Q: What does r2SCAN give for monoclinic HfBaSiO5 (C2/c, #15)?
A: The mean distance from the Ba site to its 5 nearest neighbours is 2.655 Å.